First-principles data

[DFT (PBE)] cinnabar HgTe: lowest optical phonon at the zone centre (negative if imaginary) = 16.94 cm⁻¹
[MACE-MPA-0 (machine-learned potential)] Ti2N2O [Cmc2_1, #36]: lowest optical phonon at the zone centre (negative if imaginary) = 80.05 cm⁻¹
[DFT (PBE)] SnMgAs2 [P3m1, #156]: lowest optical phonon at the zone centre (negative if imaginary) = 44.55 cm⁻¹
[PET-OMAD-S (machine-learned potential)] GaIn2P2Sb [P3m1, #156]: lowest optical phonon at the zone centre (negative if imaginary) = 24.03 cm⁻¹
[PET-OMat-S+D3(BJ) (machine-learned potential)] ZnMgTe2 [P3m1, #156]: lowest optical phonon at the zone centre (negative if imaginary) = 32.19 cm⁻¹
[PBE+D4] sphalerite-type CdSe, under biaxial strain of -1.5% in the (111) plane: lowest optical phonon at the zone centre (negative if imaginary) = 173.3 cm⁻¹
[PET-OMat-S (machine-learned potential)] Pd2Ni7Sn3 [P3m1]: lowest optical phonon at the zone centre (negative if imaginary) = 35.30 cm⁻¹
[GFN1-xTB (tight binding)] Ge3C [Cm, #8]: lowest optical phonon at the zone centre (negative if imaginary) = 40.05 cm⁻¹